Simulation summary

Calculations on Sr2RuBO6 (Fm-3m) with HSE12s (remark: not the ground state) yield a net magnetic moment μ of 0.30 μ_B/atom. Calculations on 1T-vanadium diselenide (P-3m1) with LDA yield a net magnetic moment μ of 0.19 μ_B/atom. Calculations on rock-salt chromium monocarbide ((110) in-plane biaxial strain of +1.6%, no out-of-plane cell relaxation) with optB88-vdW yield a net magnetic moment μ of 0.78 μ_B/atom. Calculations on CoPt (Pmma) with PBEsol+SOC (remark: not the ground state) yield a net magnetic moment μ of 0.00 μ_B/atom. As measured, CoPt (tetragonal, P4/mmm) has a saturation moment per atom of 1.18 μB (low temperature). With HISS, we obtain for MnNi5 (Cmmm) (+3.38% shear strain between [100] and [010]) a net magnetic moment μ of 1.54 μ_B/atom. Calculations on Mg3Mn3Se4Te2 (P3m1) with HSE (remark: not the ground state) yield a net magnetic moment μ of 1.25 μ_B/atom. Calculations on Ru2Co3 (C2/m) with rVV10 yield a net magnetic moment μ of 0.83 μ_B/atom. Calculations on SrCuO6I (P312) (uniaxial strain ∥ [1-100]: +0.75%) with r²SCAN (remark: doubtful: two programs disagree under PBEsol) yield a net magnetic moment μ of 0.22 μ_B/atom. Calculations on Na2TiCrSe4 (P2/m) with WC yield a net magnetic moment μ of 0.50 μ_B/atom. Calculations on HfMo3S5Te3 (P3m1) with HSE06+D3(BJ) yield a net magnetic moment μ of 0.07 μ_B/atom. Calculations on CuC4N2H4Cl2 (C2/m) (under an applied pressure of 3 GPa) with rVV10 yield a net magnetic moment μ of 0.08 μ_B/atom. With RS-DDH, we obtain for GdGa3O6 (R3) (under uniaxial strain of +2.4% in the [0001] direction, other dimensions fixed) a net magnetic moment μ of 0.70 μ_B/atom. With HSE, we obtain for CoNi2 (I4/mmm) a net magnetic moment μ of 1.14 μ_B/atom. With r²SCAN, we obtain for Rb2PdCuF6 (Fm-3m) (using the Rb2PdAgF6 cell parameters) a net magnetic moment μ of 0.10 μ_B/atom. Calculations on KSmSe2 (R-3m) (at 1.5 GPa) with GGA-PBEsol yield a net magnetic moment μ of 1.25 μ_B/atom. Calculations on CrFe2Pd2 (I4/mmm) (at 3 GPa) with GGA-PBEsol (remark: doubtful) yield a net magnetic moment μ of 0.66 μ_B/atom.